Computed values

According to phonons at Γ and the response to a field (r²SCAN+rVV10), orthorhombic BaGe2 (temperature: 600, bands: hse06, carriers: holes, doping: 19) has a total (electronic + ionic) dielectric constant passed to AMSET of 18.6 and an effective energy of the polar optical phonons of 15 meV.

According to phonons at Γ and the response to a field (r²SCAN), monoclinic sodium phosphide (NaP2) in C2/m has a total (electronic + ionic) dielectric constant passed to AMSET of 11.5 and an effective energy of the polar optical phonons of 22 meV.

According to phonons at Γ and the response to a field (r²SCAN+rVV10), rhombohedral Sr2PBr in R-3m has a total (electronic + ionic) dielectric constant passed to AMSET of 10.7 and an effective energy of the polar optical phonons of 25 meV.

According to phonons at Γ and the response to a field (r²SCAN+rVV10), tetragonal cadmium zinc telluride (Cd4ZnTe5) in I-4 (temperature: 900, bands: hse06, carriers: electrons, doping: 19) has a total (electronic + ionic) dielectric constant passed to AMSET of 10.5 and an effective energy of the polar optical phonons of 21 meV.

According to phonons at Γ and the response to a field (r²SCAN), hexagonal barium bismuth nitride (Ba3BiN) in P63/mmc (temperature: 600, bands: hse06, carriers: holes, doping: 19) has a total (electronic + ionic) dielectric constant passed to AMSET of 34.5 and an effective energy of the polar optical phonons of 20 meV.

At the phonons at Γ and the response to a field (r²SCAN) level, monoclinic cadmium beryllium telluride (CdBe2Te3) in Cc shows a total (electronic + ionic) dielectric constant passed to AMSET of 9.5 and an effective energy of the polar optical phonons of 28 meV.

According to phonons at Γ and the response to a field (r²SCAN+rVV10), tetragonal rubidium lithium telluride (RbLiTe) in P4/nmm has a total (electronic + ionic) dielectric constant passed to AMSET of 7.6 and an effective energy of the polar optical phonons of 20 meV.

According to phonons at Γ and the response to a field (r²SCAN+rVV10), tetragonal rubidium mercury tin selenide (Rb2HgSnSe4) in I-42m has a total (electronic + ionic) dielectric constant passed to AMSET of 9.5 and an effective energy of the polar optical phonons of 17 meV.

According to phonons at Γ and the response to a field (r²SCAN), LaZrO2N in Pnma has a total (electronic + ionic) dielectric constant passed to AMSET of 68.5 and an effective energy of the polar optical phonons of 68 meV.

At the phonons at Γ and the response to a field (r²SCAN+rVV10) level, tetragonal cadmium indium aluminum telluride (CdInAlTe4) in I-4 (temperature: 900, carriers: electrons, doping: 19) shows a total (electronic + ionic) dielectric constant passed to AMSET of 10.7 and an effective energy of the polar optical phonons of 21 meV.

According to phonons at Γ and the response to a field (r²SCAN+rVV10), Li2SnSe3 in Cc has a total (electronic + ionic) dielectric constant passed to AMSET of 8.0 and an effective energy of the polar optical phonons of 28 meV.

According to phonons at Γ and the response to a field (r²SCAN+rVV10), tetragonal copper magnesium indium sulfide (CuMg2InS4) in I-42m has a total (electronic + ionic) dielectric constant passed to AMSET of 7.9 and an effective energy of the polar optical phonons of 43 meV.

According to phonons at Γ and the response to a field (r²SCAN+rVV10), monoclinic ScSbS3 in P21/m has a total (electronic + ionic) dielectric constant passed to AMSET of 18.5 and an effective energy of the polar optical phonons of 38 meV.

At the phonons at Γ and the response to a field (r²SCAN+rVV10) level, CaSnCl4 in C2/m shows a total (electronic + ionic) dielectric constant passed to AMSET of 35.9 and an effective energy of the polar optical phonons of 25 meV.

According to phonons at Γ and the response to a field (r²SCAN+rVV10), MgAl2Te4 in I-4 (temperature: 300, carriers: electrons, doping: 19) has a total (electronic + ionic) dielectric constant passed to AMSET of 8.5 and an effective energy of the polar optical phonons of 34 meV.

According to phonons at Γ and the response to a field (r²SCAN+D4), rhombohedral Sb2Te2S in R-3m has a total (electronic + ionic) dielectric constant passed to AMSET of 104.9 and an effective energy of the polar optical phonons of 24 meV.

At the phonons at Γ and the response to a field (r²SCAN+rVV10) level, rhombohedral CdAlSbSe in R3m shows a total (electronic + ionic) dielectric constant passed to AMSET of 10.8 and an effective energy of the polar optical phonons of 25 meV.

According to phonons at Γ and the response to a field (r²SCAN+rVV10), β-GaS has a total (electronic + ionic) dielectric constant passed to AMSET of 8.0 and an effective energy of the polar optical phonons of 44 meV.

At the phonons at Γ and the response to a field (r²SCAN) level, tetragonal magnesium cadmium zinc telluride (MgCdZn2Te4) in I-42m shows a total (electronic + ionic) dielectric constant passed to AMSET of 9.8 and an effective energy of the polar optical phonons of 24 meV.

At the phonons at Γ and the response to a field (r²SCAN) level, orthorhombic strontium niobium oxide (SrNb8O14) in Pbam (temperature: 600, bands: hse06, carriers: electrons, doping: 19) shows a total (electronic + ionic) dielectric constant passed to AMSET of 43.3 and an effective energy of the polar optical phonons of 46 meV.

At the phonons at Γ and the response to a field (r²SCAN) level, rhombohedral CdCN2 in R-3m shows a total (electronic + ionic) dielectric constant passed to AMSET of 11.1 and an effective energy of the polar optical phonons of 42 meV.

According to phonons at Γ and the response to a field (r²SCAN+rVV10), HgZn2Se3 in Cc has a total (electronic + ionic) dielectric constant passed to AMSET of 12.9 and an effective energy of the polar optical phonons of 19 meV.

At the phonons at Γ and the response to a field (r²SCAN) level, orthorhombic ZnAl2GeN4 in Pmn21 (temperature: 300, bands: hse06, carriers: electrons, doping: 19) shows a total (electronic + ionic) dielectric constant passed to AMSET of 8.9 and an effective energy of the polar optical phonons of 91 meV.

At the phonons at Γ and the response to a field (r²SCAN+rVV10) level, tetragonal Li2HgSiTe4 in I-42m shows a total (electronic + ionic) dielectric constant passed to AMSET of 12.2 and an effective energy of the polar optical phonons of 12 meV.

At the phonons at Γ and the response to a field (r²SCAN+rVV10) level, rhombohedral LiNO3 in R-3c shows a total (electronic + ionic) dielectric constant passed to AMSET of 6.4 and an effective energy of the polar optical phonons of 60 meV.

At the phonons at Γ and the response to a field (r²SCAN) level, t-LaVO4 shows a total (electronic + ionic) dielectric constant passed to AMSET of 11.9 and an effective energy of the polar optical phonons of 53 meV.

According to phonons at Γ and the response to a field (r²SCAN), AgMg2AlSe4 in I-42m has a total (electronic + ionic) dielectric constant passed to AMSET of 7.4 and an effective energy of the polar optical phonons of 37 meV.

At the phonons at Γ and the response to a field (r²SCAN+rVV10) level, tetragonal magnesium mercury telluride (Mg3HgTe4) in I-42m (temperature: 900, bands: hse06, carriers: holes, doping: 19) shows a total (electronic + ionic) dielectric constant passed to AMSET of 9.7 and an effective energy of the polar optical phonons of 17 meV.

According to phonons at Γ and the response to a field (r²SCAN+rVV10), HgCd2S3 in Cmc21 (temperature: 300, bands: hse06, carriers: holes, doping: 19) has a total (electronic + ionic) dielectric constant passed to AMSET of 11.4 and an effective energy of the polar optical phonons of 28 meV.

According to phonons at Γ and the response to a field (r²SCAN), tetragonal BeZnGe2As4 in I-4 has a total (electronic + ionic) dielectric constant passed to AMSET of 13.5 and an effective energy of the polar optical phonons of 33 meV.

At the phonons at Γ and the response to a field (r²SCAN+rVV10) level, orthorhombic bismuth indium telluride (BiInTe) in Pnma (temperature: 300, bands: hse06, carriers: holes, doping: 19) shows a total (electronic + ionic) dielectric constant passed to AMSET of 18.3 and an effective energy of the polar optical phonons of 17 meV.

According to phonons at Γ and the response to a field (r²SCAN+rVV10), cubic Si3As4 in P-43m (temperature: 600, carriers: holes, doping: 19) has a total (electronic + ionic) dielectric constant passed to AMSET of 14.6 and an effective energy of the polar optical phonons of 42 meV.